{"formula": "silicon (Si)", "case": "substitutional platinum adjacent to substitutional carbon (Pt_Si–C_Si), charge -1, spin 1/2, about Cs symmetry, nucleus: Si with 4 Si at 2.35 to 2.37 Å, 6.02 Å from the atom with the most spin, mean of 2 alike", "xc": "r²SCAN on HSE06 geometries", "remark": "the isotropic part lacks core polarization", "²⁹Si isotropic hyperfine coupling constant [MHz]": -35.6, "axial component b of the ²⁹Si hyperfine tensor (A∥ = a + 2b) [MHz]": -3.75}